Computed values

tetragonal HZO (I4₁md, No. 109) / r2SCAN / zz component of the Hf electric-field-gradient tensor in its principal axis system: 15.4 ×10²¹ V/m² / η_Q(Hf): 0.03 / magnitude of the Hf quadrupole coupling constant: 1253 MHz / highest pure quadrupole resonance frequency of hafnium: 268 MHz / zz component of the Zr electric-field-gradient tensor in its principal axis system: 6.01 ×10²¹ V/m² / η_Q(Zr): 0.02